Computed values

- IrO6PdSr3 (space group C2/c), (0 1 0)-oriented surface, Sr2O2 termination above Sr, from the bulk band edges: r²SCAN valence band maximum below the vacuum level 2.60 eV
- EuMo2O8Tl (space group P4/nnc), (2 0 1)-oriented surface, O (out of Mo2O2) termination above Tl (out of TlEu), O, half a layer of Mo2O2, O, O, Eu (out of TlEu), O, O, O, Mo2O (out of Mo2O2) and O, from the bulk band edges: HSE valence band maximum below the vacuum level 8.09 eV
- Gd2O6W (space group P2_12_12_1), (1 2 0)-oriented surface, 2 O termination above O, from the bulk band edges: r²SCAN valence band maximum below the vacuum level 7.02 eV
- Th2N2Te (space group I4/mmm), (001) surface, ending in half a plane of Te over Th, from the bulk band edges: HSE valence band maximum below the vacuum level 6.19 eV
- Ba4CaS5 (space group R-3m), (10-14) surface, ending in S over Ba, S and Ba, from the bulk band edges: HSE valence band maximum below the vacuum level 5.75 eV
- chalcopyrite GaAs0.5P0.5, (1 1 0)-oriented surface, Ga2AsP termination above Ga2AsP, from the bulk band edges: r²SCAN valence band maximum below the vacuum level 5.30 eV
- Ba5Nb2O11 (space group C2/c), (1 1 -1)-oriented surface, O termination above Ba3O4, from the bulk band edges: HSE valence band maximum below the vacuum level 4.30 eV
- As2F2OSr2Ti2 (space group I4/mmm), (1 0 1)-oriented surface, As termination above Ti, from the bulk band edges: r²SCAN valence band maximum below the vacuum level 4.64 eV
- HfMnO8Sb2 (space group Cmmm), (0 1 0)-oriented surface, 2 O termination above MnHfSb2O4, from the bulk band edges: HSE valence band maximum below the vacuum level 7.09 eV
- O24P6V4Zn3 (space group P-1), (0 1 -1)-oriented surface, O termination above Zn, O, 2 O, P, VO2, PO, 2 O, V, PO2, ZnO and O, from the bulk band edges: r2SCAN+U valence band maximum below the vacuum level 7.24 eV
- La2ScCrS6 (space group P21/c), (10-1) surface, ending in S over S and S, from the bulk band edges: r²SCAN valence band maximum below the vacuum level 5.81 eV
- Bi2Cu2O2SeTe (space group P4mm), (1 0 2)-oriented surface, Cu termination above O and Se, from the bulk band edges: r²SCAN valence band maximum below the vacuum level 4.35 eV
- beta-Al2TiO5 (space group Cmcm), (011) surface, ending in O over TiO, from the bulk band edges: r²SCAN valence band maximum below the vacuum level 7.11 eV
- AsIn3Te4Zn (space group P1), (0 1 3)-oriented surface, Te termination above ZnIn2AsTe, from the bulk band edges: HSE valence band maximum below the vacuum level 5.62 eV
- HgCdS2 (space group R3m), (01-18) surface, ending in HgCdS2 over HgCdS2, from the bulk band edges: r2SCAN+rVV10 valence band maximum below the vacuum level 5.94 eV
- ordered PbZr0.2Ti0.8O3 (space group Cmm2), (1 3 0)-oriented surface, O termination above TiO, from the bulk band edges: HSE valence band maximum below the vacuum level 5.91 eV